DFT results

HSE06 ΔSCF on r2SCAN+rVV10 geometries predicts that a surface Ga atom (bonded to 3 As, and to O of the adsorbate; 0.5 Å below the adsorbate-free surface's top heavy atom) beside intact adsorbed H2O on bare GaAs(110) (coverage 0.74 per nm²) (remark: its lab check passed, but had no case like this; its calibration, in a metal, may not carry over) has an E$_{B}$(Ga 2p3/2) (adsorbate-free surface E$_{vac}$ = 0, calibrated to one experimental line) of 1122.05 eV.